We ran r²SCAN on Mn substituting for Ni at the Σ5 (310)[001] symmetric tilt grain boundary in NiAl with the CsCl structure (one segregated atom for every 0.78 nm² of boundary) (remark: not checked against measurements) and found that its impurity segregation energy at the most favourable site with respect to a substitutional lattice site in bulk NiAl (negative = exothermic) is -0.69 eV.
When Cl substituting for Al at the metastable form of the coincidence interface of NiAl(110) with N-terminated wurtzite AlN(000-1) (1 solute per 0.93 nm², 8:11 surface unit cell match, twist angle 12.4°, AlN strain 3.7% and -2.7%) is calculated with RPBE (remark: not checked against measurements; an idealized interface, with no sites tried inside the AlN; the clean interface may be only metastable; the solute relaxes over 1 Å off that site), the impurity segregation energy at the most favourable site with respect to a substitutional lattice site in bulk NiAl (negative = exothermic) is -2.33 eV.